Computed values

* BaMn2FeSi2O9 in C2: r2SCAN+U vibrational Helmholtz free energy at 50 K 76 meV atom⁻¹, vibrational Helmholtz free energy at 100 K 75 meV atom⁻¹, vibrational Helmholtz free energy at 200 K 66 meV atom⁻¹, vibrational Helmholtz free energy at 298 K 50 meV atom⁻¹, vibrational Helmholtz free energy at 600 K -33 meV atom⁻¹, vibrational Helmholtz free energy at 1000 K -196 meV atom⁻¹
* RhAsP in P21/c: r2SCAN vibrational Helmholtz free energy at 50 K 47 meV atom⁻¹, vibrational Helmholtz free energy at 100 K 46 meV atom⁻¹, vibrational Helmholtz free energy at 200 K 35 meV atom⁻¹, vibrational Helmholtz free energy at 298 K 14 meV atom⁻¹, vibrational Helmholtz free energy at 600 K -87 meV atom⁻¹, vibrational Helmholtz free energy at 1000 K -281 meV atom⁻¹